When a surface Si atom (bonded to H, Si and 2 Ge; 0.5 Å below the adsorbate-free surface's top heavy atom) beside reacted AsH3 (split into AsH2 (on Si) and H (on Si)) on clean Si$_{0.5}$Ge$_{0.5}$(100)-p(2×2) with buckled dimers (coverage 0.82 × 10¹⁴ cm⁻²) is calculated with r²SCAN ΔSCF on r²SCAN+rVV10 geometries (remark: its lab check passed, but had no case like this; one random arrangement of the alloy; other products may be lower), the Si 2p3/2 core ionization energy (relative to the vacuum level of the surface with no adsorbate, calibrated using one experimental peak) is 104.34 eV, the Si 2p3/2 binding energy shift relative to the substrate peak is 0.13 eV, the Si 2p3/2 core-level shift excluding final-state screening, relative to the same line of the substrate is -0.05 eV and the Si 2p3/2 final-state shift vs. the substrate line is 0.18 eV.

We ran ωB97M-V/SMD//B3LYP-D4 on the first intermediate in the aqueous cleavage of the Si-As bond of SiF3-AsH2 (a cluster model of arsenic-doped silicon) by HF (3 further explicit waters, etchant at 1 mol/L, associative path; at this point: adduct) and found that its Si–As(leaving group) Wiberg bond index is 0.91, its central Si atomic charge (IAO) is 1.75 e and its leaving As atom charge (IAO) is -0.14 e.

When polar orthorhombic (Pca21) Hf0.5Zr0.5O2 with Zn on 3.12% of the cation sites and compensating vacancies on 1.56% of the O sites ((111) film at +2% biaxial strain, one quasi-random Zr16Hf15ZnO63 cell, lowest unconstrained path found for polarization reversal in 32 formula units) is calculated with r²SCAN (remark: not checked against measurements), the activation barrier for ferroelectric switching is 22.0 meV per formula unit.

When a 5-atom Nb cluster on TiN(111) terminated by a complete NH layer at the positions of the next N layer is calculated with r²SCAN+rVV10 (remark: an idealized termination; this method missed its lab check; reactions weren't searched for, so a lower one may exist), the ΔE (surface-bond-breaking vs lowest-energy intact configuration) is -9.92 eV.

We ran RPBE//r²SCAN+rVV10 on the ligand transfer F* + Sn(acac)2 → acac* + SnF(acac), which hands acac to a top Hf atom (originally bonded to 5 F and 1 O) on am-HfO$_{2}$ with 6.7 F per nm² of surface (1.19 nm² slab cell) (remark: r2SCAN+rVV10 missed its lab check on barriers; a higher saddle may lie on the way; a lower path may exist; one patch of a glass that a learned potential made; the saddle may be that of another motion; the surface is metastable, as it has a lower form) and found that its activation energy from the adsorbed state is 1.22 eV, its transition-state energy relative to the separated reactants is 0.91 eV and its E$_{a}$,rev (from an intermediate) is 0.37 eV.

When the etch step F2(g) → F (on a further Si) + F (on the site's own Sn and its neighbour Si), with the surface's Sn-Si parted (the first reaction of F2 near the Sn-Si back bond of (*Si)2(*SiF)SnF; Sn in place of the reacting Si atom) on (2×1)-reconstructed Si(100) surface with each dimer atom capped by a single F (A$_{cell}$ = 1.18 nm²) is calculated with rev-vdW-DF2//r²SCAN+rVV10 (remark: not checked against measurements), the pre-reaction adsorption energy (negative = favorable) is -0.17 eV and the ΔE (separated reactants → product) is -6.49 eV.

When calcium at an interstitial site in wurtzite beryllium monoxide (P6$_{3}$mc) (lowest-energy structure on the migration pathway) is calculated with GGA-PBEsol (remark: depends on the cell's size; not checked against measurements), the relaxation volume ΔV$_{rel}$ of the +2 charge state, Fermi energy at the valence band edge is 23.3 Å3 and the relaxation volume of the defect with charge +2, electron chemical potential at the CBM is 38.7 Å3.

We ran RPBE on rescaled r²SCAN geometries on a freestanding 0.8 nm thick membrane with (110) surface orientation, made of orthorhombic TiSi$_{2}$ (titanium disilicide) (Cmcm) (14-layer slab, Si-terminated on both sides, outermost Si–Si interlayer spacing 0.40 Å before relaxation) (remark: this method missed its lab check on elements' work functions) and found that its work function is 4.98 eV.